First-principles data

hexagonal La2O3 in P-3m1, Y on La's site, charge +1, spin 1/2, about C1 symmetry, nucleus: La with 7 O at 2.30 to 2.85 Å, 2.85 Å from the atom with the most spin; hybrid DFT (HSE06) (remark: the isotropic part lacks core polarization); ¹³⁹La isotropic hyperfine coupling constant -21.6 MHz; anisotropic ¹³⁹La hyperfine coupling constant b (A∥ = a + 2b) 8.90 MHz